Simulation summary

Formula & Symmetry & System & Functional & Remark & Result \\
\hline
amorphous HfO2 on amorphous SiO2 & - & O atom (bonded to 3 Hf at 1.99 to 2.07 Å; 3.7 Å from the defect's centre; 3.3 Å into the amorphous HfO2 from the other interface) at an O vacancy (charge 0; 5.5 Å into the amorphous HfO2 from the interface) in a stack & HSE06 ΔSCF & atoms' shifts narrowly missed their lab check; one small model of the interface & O 1s binding energy shift relative to the average inside the defect-free amorphous HfO₂ -0.39 eV \\
wurtzite GaN & P63mc & Al on Ga's site next to a vacancy of N, net spin 0 μB at charge +3 and 1 μB at charge +2 & DFT-HSE06 & one charge is never the lowest (negative U); the pair isn't bound at some charges; such values missed their lab check & spectral width of the emission at T = 0 K (e⁻ capture, initial q = +3) 0.42 eV \\
amorphous oxide with a metal composition of In:Ga:Zn = 2:3:1 & - & O atom (bonded to 4 In at 2.11 to 2.32 Å), defect-free, quenched sample 5 & r2SCAN with semicore states & such values missed their lab check; a learned potential made the glass & ¹⁷O C_Q 4.42 MHz \\
one NO molecule on free-standing graphene with a six-atom hole (one ring) whose 6 rim atoms are replaced by O & - & in its physisorption well on the way in & r2SCAN+rVV10 & - & displacement of the most displaced sheet atom 0.02 Å; net spin moment 1 μ_B \\
Hhfac (enol tautomer)/clean Ta(110) & - & coverage 0.81 per nm², intact & vdW-DF2 & - & shortest adsorbate–surface O–Ta distance 2.15 Å \\
gas-phase dissociative electron attachment e⁻ + Ti(GeH3)(NMe2)3 → Ti(NMe2)3⁻ + GeH3 & - & - & PBE0-D3(BJ)//ωB97X-D3(BJ) & not checked against measurements; a ground state's spin is unsure & 0 K thermochemical threshold energy 2.38 eV \\
Cl on O's site in amorphous InGaZnO4 of low density (5.24 g/cm³) & - & mean over sites & HSE06 (relaxed in HSE06) & a learned potential made the glass; not checked against measurements; only 4 of 8 sites gave a value; a lower hop is often missed; one hop doesn't show how mobile it is; the sites that gave a value needn't be typical & lowest single-hop migration barrier of Cl, charge +1 1.49 eV \\
hydroxylated β-Ga₂O₃(010) at a terminal OH coverage of 5.8 nm⁻² and a bridging OH coverage of 5.8 nm⁻² & - & C atom (in C2H6Al; bonded to 3 H and Al; C-Al 1.99 Å) of the adsorbed product of the step O-H* + AlMe3 → O-AlMe2* + CH4, coverage 0.73 per nm² & PBEsol ΔSCF on r2SCAN+rVV10 geometries & not checked against measurements; the product may have lower forms & ΔBE(C 1s) vs. C bonded to 3 H and Al in AlMe3(g) -1.60 eV \\
IrCl(CO)₃* → Ir(CO)₃* + Cl* on Ir(111) already carrying 15.5 × 10¹⁴ Zn adatoms/cm² & - & 1.03 nm² cell & rev-vdW-DF2 & this method missed its lab check on clean surfaces' barriers; DFT didn't follow the whole path & transition-state energy referenced to the vapor-phase reactant -1.21 eV \\
MeCpH adsorbed on Si-terminated HfSi(210) (axes b < c < a) & - & MeCpH: 1-methylcyclopentadiene & RPBE//rev-vdW-DF2 & the same calculation in rev-vdW-DF2 missed its lab check & adsorption energy E_ads (negative = bound) 0.10 eV; ΔE_f [CH₄(g)/H₂(g) reference] 7.23 eV \\
Cu(Me-amd) adsorbed on Al-terminated θ-CuAl2(001) precovered with 2.7 CH3CH(CH2)CH3 per nm² & - & 1.46 nm² cell, Me-amd: N,N'-dimethylacetamidinate & r2SCAN+rVV10//rev-vdW-DF2 & the same calculation in rev-vdW-DF2 missed its lab check on clean surfaces; the surface itself rearranges; the search may have missed a lower arrangement of the layer & adsorption energy E_ads (negative = bound) -5.05 eV \\
Ti solute at the Cu(111)∥BLG coincidence-lattice interface & - & one solute atom per 0.66 nm², matched at 12:13 surface cells, rotated by 16.1°, graphene strained by -1.5% and -1.5% & RPBE+D4 & the same calculation in r2SCAN missed its lab check; an idealized interface, with no sites tried inside the graphene; its dispersion energy is unsure; its electronic state is unsure & Rice-Wang cohesion enhancement per segregant atom on the graphene fracture face (negative values indicate embrittlement) 3.64 eV \\